1. In2Se3-oct/Sb2Te2Se heterobilayer: r2SCAN+rVV10 with HSE06 band edges (remark: unreliable, as it has next to no gap) conduction band offset Ec(top layer) − Ec(bottom layer) -0.159 eV
2. PtSSe on Mo0.75W0.25Te2: r2SCAN+rVV10 with HSE06 band edges conduction band offset Ec(top layer) − Ec(bottom layer) -0.203 eV
3. TeO2/BiOI heterobilayer: r2SCAN+rVV10 with HSE06 band edges conduction band offset Ec(top layer) − Ec(bottom layer) 1.941 eV
4. WTeS/MoS2 heterobilayer: r2SCAN+rVV10 with HSE06 band edges conduction band offset Ec(top layer) − Ec(bottom layer) -0.218 eV
5. PdS2/WSe2 heterobilayer: r2SCAN+rVV10 with HSE06 band edges conduction band offset Ec(top layer) − Ec(bottom layer) -0.461 eV
6. MoSeTe on BiI3: r2SCAN+rVV10 with HSE06 band edges conduction band offset Ec(top layer) − Ec(bottom layer) 1.229 eV
7. WSi2N4/GaSe heterobilayer: r2SCAN+rVV10 with HSE06 band edges conduction band offset Ec(top layer) − Ec(bottom layer) 0.373 eV
8. WTeSe/MoS2 heterobilayer: r2SCAN+rVV10 with HSE06 band edges conduction band offset Ec(top layer) − Ec(bottom layer) 0.245 eV
9. HfSe3 on CdI2: r2SCAN+rVV10 with HSE06 band edges conduction band offset Ec(top layer) − Ec(bottom layer) -1.089 eV
10. InSe/PtTeS heterobilayer: r2SCAN+rVV10 with HSE06 band edges conduction band offset Ec(top layer) − Ec(bottom layer) 1.078 eV
11. GeH/HfS2 heterobilayer: r2SCAN+rVV10 with HSE06 band edges (remark: unreliable, as it has next to no gap) conduction band offset Ec(top layer) − Ec(bottom layer) 1.649 eV
12. phosphorene/SiH heterobilayer: r2SCAN+rVV10 with HSE06 band edges conduction band offset Ec(top layer) − Ec(bottom layer) -1.215 eV